[r2SCAN] monoclinic hafnia [P2_1/c, monoclinic], substitutional barium on the hafnium site complexed with an oxygen-site vacancy (Ba_Hf–V_O), O site with 3 Hf ligands, mean bond length 2.08 Å, net spin moment 0 μB when the charge is 0 and 1 μB when it is -1 (remark: the host also self-traps holes; such energies were too low in their lab check): vertical emission energy if radiative (hole capture at charge -1) = 2.67 eV